crystal & space group & theory & surface energy [J/m²] \\
\hline
MgZn$_4$Te$_5$(312) slab & I$\bar{4}$, No. 82 & r2SCAN & 0.3 \\